Simulation summary

## simple cubic Ge, neutral oxygen interstitial, 32-atom cell, chemical potentials of the pure elements
PBE results
remark: doubtful
defect formation enthalpy ΔH_f: 0.58 eV

## B27 TiSi, (001) slab, 7.5 Å thick film
PBE results
surface energy σ: 2.42 J/m²

## LiCd in Fd-3m, no. 227
LDA results
lattice parameter a: 6.476 Å
lab value: a = 6.687 Å (B32 (NaTl type))

## ZnS, (10-10) film, about 10 Å thick
PBEsol results
electron affinity χ: 3.70 eV

## YSc2N3 in Pmmm, no. 47, lead incorporated on the yttrium sublattice, 1 out of 4
revPBE results
remark: doubtful: it includes the strain energy of another functional's geometry
ΔE_sub: 6.22 eV

## In3Ga3P5Sb in Pm, no. 6
PET-OMat-S (machine-learned potential) results
v_t (polycrystal): 2.700 km/s
Debye temperature (elastic): 305.5 K

## WAs in P6_3mc, no. 186, (10-10) slab, 10.5 Å thick film
revPBE results
calculated E_g: 0.00 eV

## NaLiCa2H2Si2O8 in P1, no. 1
r2SCAN results
remark: doubtful: it includes the strain energy of another functional's geometry
energy of mixing ΔE_mix (reference states: NaCaHSiO4 and LiCaHSiO4, both in space group P21): 2.249 meV atom⁻¹

## WMo, (001) surface slab, ~13 Å thick ({110} of the parent cubic lattice)
PBEsol results
workfunction: 4.79 eV

## Li6LaYBi4 in P2/m, no. 10, neutral yttrium-on-lithium antisite defect (site 3 of 4), cell size N_atoms = 24
PBE results
average nearest-neighbor outward relaxation at the defect site: 0.054 Å
largest atomic shift in the host crystal: 0.195 Å

## HfTiN2 in P4/mmm, no. 123, oxygen incorporated on the nitrogen sublattice (next to 4 Hf and 2 Ti), 1 out of 16
PBE results
ΔE_sub: -1.26 eV

## HfZrGe2O8 in I-4, no. 82, neutral lithium interstitial, 24-atom cell, chemical potentials of the pure elements
PBEsol results
defect formation enthalpy ΔH_f: 1.31 eV

## TaSe2 in P63/mmc, sheet, 1 layer
optB88-vdW results
formation energy from the elements: -0.76 eV/atom

## In3Se2S in Cm, no. 8, two-dimensional crystal, 2-layer
rev-vdW-DF2 results
remark: doubtful
electron affinity χ: 5.07 eV

## WMoSe3Te in C2/m, no. 12, two-dimensional crystal, 2-layer
rev-vdW-DF2 results
m_e*: 0.53 m_e

## BiSb3Te6 in Cm, neutral Te vacancy (site 2 of 6), 30-atom cell, from the pure elements
RPBE+D3 results
remark: doubtful: it includes the strain energy of another functional's geometry
defect formation enthalpy ΔH_f: 1.63 eV

## CdZnO2 in P3m1, no. 156
PBE results
lattice parameter a: 3.445 Å
c lattice constant: 17.09 Å

## theta-TaN in P-6m2, (11-20) surface, 7.3 Å film
PBEsol results
average distance from each atom to its closest neighbor: 2.134 Å
height difference between the highest and lowest nuclei in the film: 5.672 Å
minimum interatomic distance: 2.049 Å

## SiC in I-4m2, no. 119, indium incorporated on the silicon sublattice, doped at 1 in 16, biaxially strained by +0.5% in the (001) plane
LDA results
remark: doubtful: it includes the strain energy of another functional's geometry
ΔE_sub: 4.21 eV

## HfTi3O8 in P2, no. 3, tin incorporated on the titanium sublattice (site 2 of 3), 1 out of 6
r2SCAN results
lattice parameter a: 4.673 Å
length of lattice vector b: 5.579 Å
c lattice constant: 5.018 Å
average distance from the dopant site to its 6 nearest neighbors: 2.069 Å
change in cell volume per atom: 1.671 %

## LiMg7 in P-6m2, no. 187, neutral missing magnesium atom (site 2 of 3), biaxial ε_∥ = +0.5% on (0001), 48 atoms/cell
PBEsol results
average nearest-neighbor outward relaxation at the defect site: -0.031 Å
largest atomic shift in the host crystal: 0.058 Å

## MgZnGa4O8 in F-43m, neutral Zn-on-Ga antisite, 28-atom cell
PBE results
calculated widest DOS gap near the Fermi level E_F: 2.097 eV
calculated ε(lowest unoccupied) − ε(highest occupied): 0.000 eV
lab value: undoped Zn0.5Mg0.5Ga2O4 (alloy, spinel, Fd-3m): optical gap 4.75 eV (single crystal, optical absorption)

## FeB, (001) surface slab, ~7 Å thick, outermost B replaced by P
PBEsol results
workfunction: 4.98 eV

## Fe2As in P4/nmm, no. 129, (100) slab, 7.1 Å thick film
WC results
D(E) averaged from about 0.2 eV below to about 0.2 eV above E_F: 1.111 states/eV per atom
spin polarization ratio near the Fermi energy: -38.09 %
largest atomic spin magnetic moment: 2.388 μB